First-principles data

LiRuIn2 (Fm-3m), compare: mixture
functional: PBEsol against the same mixture
PBEsol energy relative to the mixture of competing phases: 45 meV atom⁻¹

CrHo2O6 (C2/c), compare: mixture
functional: PBEsol against the same mixture
PBEsol energy relative to the mixture of competing phases: -1 meV atom⁻¹

dilithium hydrogen phosphate (Pmn21), compare: mixture
functional: PBEsol against the same mixture
PBEsol energy relative to the mixture of competing phases: 36 meV atom⁻¹

kotulskite (palladium monotelluride), compare: mixture
functional: PBEsol against the same mixture
PBEsol energy relative to the mixture of competing phases: 2 meV atom⁻¹

Ti3O4 (I4/mmm), compare: mixture
functional: PBEsol against the same mixture
PBEsol energy relative to the mixture of competing phases: 8 meV atom⁻¹

ZrRuSb (F-43m), compare: mixture
functional: PBEsol against the same mixture
PBEsol energy relative to the mixture of competing phases: 89 meV atom⁻¹

BaGe3 (P63/mmc), compare: mixture
functional: PBEsol against the same mixture
PBEsol energy relative to the mixture of competing phases: -10 meV atom⁻¹

Zr8P7 (Fm-3m), compare: mixture
functional: PBEsol against the same mixture
PBEsol energy relative to the mixture of competing phases: 96 meV atom⁻¹

Pb2MgCa (Fm-3m), compare: mixture
functional: PBEsol against the same mixture
PBEsol energy relative to the mixture of competing phases: 53 meV atom⁻¹

Ga2CoY (Cmcm), compare: mixture
functional: PBEsol against the same mixture
PBEsol energy relative to the mixture of competing phases: -41 meV atom⁻¹

Dy3BiGe3S12 (R3c), compare: mixture
functional: PBEsol against the same mixture
PBEsol energy relative to the mixture of competing phases: 4 meV atom⁻¹

Ag4SrSb2 (R-3m), compare: mixture
functional: PBEsol against the same mixture
PBEsol energy relative to the mixture of competing phases: 10 meV atom⁻¹